First-principles data

1. BaCuSeF (space group P4/nmm): DFT (PBEsol) cell volume per atom 19.8 Å3/atom